| crystal | system | functional | remark | effective correlation energy U (charge 0) [eV] | effective correlation energy U (charge -1) [eV] |
|---|---|---|---|---|---|
| C vacancy near the interface of nitrided SiO2 on the polar faces of 4H-SiC | 0.8 Å into the 4H-SiC from interface 2, the C face, (000-1), of 4H-SiC against nitrided SiO2, at a site bonded to 1 O + 3 Si | TASK | one site in one model; the same calculation in HSE06 missed its lab check | 2.77 | -0.12 |